Computed values

PdSnS (P213)
functional: r²SCAN
G: 50 GPa
Young's modulus (Y): 128 GPa

ordered Zr0.25Ti0.75N (Pm-3m)
functional: r²SCAN
G: 184 GPa
Young's modulus (Y): 453 GPa